First-principles data

compound	symmetry	case	theory	specific surface energy [J/m2]
Pt2HfIn	Fm-3m	(211) surface	GGA-PBEsol	1.57
Lu2ThC5N10	Pmmm, no. 47	(031) facet	r²SCAN	0.70